formula, symmetry, system, functional, remark, lowest stable charge [e]
cubic Dy2O3, -, Co at an interstitial site, DD-RSH-CAM, a lower state may be missing; a further charge may be stable; this method missed its lab check, -1
cubic ordered ZnSe0.25S0.75, P-43m, "Nb-on-Zn substitution, chemically ordered alloy", HSE06, -, 0.00
orthorhombic GeAsSe, Pnna, Mn at an interstitial site, r²SCAN+rVV10 with HSE06 band edges, a lower state may be missing; a charge may not be stable, -3
tetragonal ordered Mg0.5Zn0.5Se, P-4m2, "W-on-Mg substitution, chemically ordered alloy", DD-RSH-CAM, -, -1